| crystal | symmetry | theory | volume [Å³ per atom] |
|---|---|---|---|
| CrMo3B4 | Cm | r2SCAN | 9.9 |
| BaCaBi | P4/nmm | r2SCAN+rVV10 | 38.5 |